With r2SCAN+rVV10, we obtain for Ni(001) on MgO(001) (rock salt structure) a spacing of 2.35 Å.